r2SCAN+rVV10 predicts that an α-Tl (10-11)/cubic OsSi (100) junction has a shortest distance across of 2.71 Å and an interface dipole of -1.37 eV.
r2SCAN+rVV10 gives a tetragonal BaNb7O9 (001)/cubic IrP3 (100) junction a shortest distance across of 2.49 Å and an interface dipole of -2.65 eV.
r2SCAN+rVV10 gives a L12 Ni3Si (110)/rhombohedral CuGaO2 (01-12) junction a shortest distance across of 2.00 Å and an interface dipole of -0.07 eV.
r2SCAN+rVV10 predicts that a tetragonal PaAs2 (001)/tetragonal Ba2PbO4 (001) junction has a shortest distance across of 1.90 Å and an interface dipole of 1.89 eV.
r2SCAN+rVV10 predicts that Fm-3m Pt(110) on F-43m ZnS(110) has a shortest distance across of 2.28 Å and an interface dipole of 0.90 eV.
r2SCAN+rVV10 gives a benitoite-type BaTiSi3O9 (11-20)/cubic ZnAl2O4 (111) junction a shortest distance across of 1.63 Å.
r2SCAN+rVV10 gives a cubic LaB6 (111)/tetragonal AlInAs2 (100) [zincblende (110)] junction a shortest distance across of 2.11 Å and an interface dipole of -0.87 eV.
r2SCAN+rVV10 predicts that a trigonal Ag2F (10-10)/cubic ZnGa2O4 (100) junction has a shortest distance across of 1.95 Å and an interface dipole of -1.68 eV.
r2SCAN+rVV10 predicts that a cubic HfO2 (110)/trigonal SiO2 (10-10) junction has a shortest distance across of 1.61 Å.
r2SCAN+rVV10 gives a cubic TaC (100)/cubic ErAuSn (100) junction a shortest distance across of 2.19 Å and an interface dipole of -0.28 eV.
r2SCAN+rVV10 predicts that a tetragonal CoSn2 (110)/triclinic HfZrO4 (110) [baddeleyite (110)] junction has a shortest distance across of 1.95 Å and an interface dipole of 1.12 eV.
r2SCAN+rVV10 gives a trigonal PtSe2 (0001)/α-Li2O (111) junction a shortest distance across of 2.72 Å and an interface dipole of 0.97 eV.
r2SCAN+rVV10 predicts that a cubic ZrN (100)/rhombohedral NaLuS2 (0001) junction has a shortest distance across of 2.30 Å and an interface dipole of 1.46 eV.
r2SCAN+rVV10 predicts that a tetragonal NbAs (001)/tetragonal AgTcO4 (001) junction has a shortest distance across of 2.01 Å and an interface dipole of -1.10 eV.
r2SCAN+rVV10 predicts that a cubic SrPd2 (111)/trigonal HfSe2 (0001) junction has a shortest distance across of 2.41 Å and an interface dipole of -2.19 eV.
r2SCAN+rVV10 predicts that a face-centered cubic Al (100)/cubic Mg3NF3 (100) junction has a shortest distance across of 1.97 Å and an interface dipole of 1.87 eV.
r2SCAN+rVV10 gives I4/mcm Cr5B3(001) on F-43m ZnS(100) a shortest distance across of 2.21 Å and an interface dipole of -1.28 eV.
r2SCAN+rVV10 gives a tetragonal YSi2 (101)/hexagonal Sc2O2S (0001) junction a shortest distance across of 1.84 Å and an interface dipole of 0.36 eV.
r2SCAN+rVV10 predicts that a cubic NbO (100)/monoclinic BiS2 (10-1) junction has a shortest distance across of 2.57 Å.
r2SCAN+rVV10 gives Cmcm Pd3S(110) on R-3 TiNb3O6(10-11) a shortest distance across of 2.05 Å and an interface dipole of 0.30 eV.
r2SCAN+rVV10 gives a rutile-type RuO2 (100)/cubic SiGe (110) junction a shortest distance across of 1.66 Å and an interface dipole of 0.72 eV.
r2SCAN+rVV10 gives a trigonal PtSe2 (0001)/half-Heusler YPtSb (110) junction a shortest distance across of 2.54 Å and an interface dipole of 1.18 eV.
r2SCAN+rVV10 predicts that a hexagonal La (0001)/orthorhombic PbO (100) junction has a shortest distance across of 2.44 Å and an interface dipole of 0.79 eV.
r2SCAN+rVV10 gives an orthorhombic CuSe2 (010)/orthorhombic Sc2S3 (001) junction a shortest distance across of 2.41 Å and an interface dipole of 0.35 eV.
r2SCAN+rVV10 gives an orthorhombic Sr2Si (100)/SiO2 (001) [I-42d] junction a shortest distance across of 2.25 Å.
r2SCAN+rVV10 gives a fcc Cu (100)/cubic MnS (100) junction a shortest distance across of 2.53 Å and an interface dipole of 1.04 eV.
r2SCAN+rVV10 predicts that R-3m Pt3Te4(0001) on C2/m MnPS3(001) has a shortest distance across of 3.51 Å and an interface dipole of 0.10 eV.
r2SCAN+rVV10 predicts that a monoclinic TaAs2 (20-1)/SiO2 (001) [I-42d] junction has a shortest distance across of 1.86 Å and an interface dipole of -1.93 eV.
r2SCAN+rVV10 predicts that P42/mnm IrO2(110) on Pmn21 Cu2HgSiS4(110) has a shortest distance across of 1.93 Å and an interface dipole of 1.21 eV.
r2SCAN+rVV10 predicts that a monoclinic Ni3Sn4 (20-1)/hexagonal Zr5Al3C (0001) junction has a shortest distance across of 2.28 Å.
r2SCAN+rVV10 gives P63/mmc Cr2AlC(10-10) on F-43m AlSb(110) a shortest distance across of 2.19 Å and an interface dipole of 0.00 eV.
r2SCAN+rVV10 predicts that a cubic YPd3 (100)/orthorhombic Cs2S3 (110) junction has a shortest distance across of 2.28 Å and an interface dipole of 1.68 eV.